Formula, Symmetry, Case, Functional, Result
Ta5N6, P63/mcm, Ru_i diffusion, r2SCAN, QTAIM (Bader) net atomic charge of Ru at the saddle point 0.37 e; μ(Ru) at the transition state 0 μB; transition-state relaxation volume 16.1 Å^3; shortest Ru-N interatomic distance at the saddle point 1.95 angstrom
IrSi, Pnma, "Ru migration by the vacancy mechanism, on Ir's site, paired with a vacancy of Ir, axes b < a < c", r2SCAN, QTAIM (Bader) net atomic charge of Ru at the saddle point -0.73 e; μ(Ru) at the transition state 0 μB; transition-state relaxation volume 0.3 Å^3; shortest Ru-Si interatomic distance at the saddle point 2.32 angstrom; shortest Ru-Ir interatomic distance at the saddle point 2.73 angstrom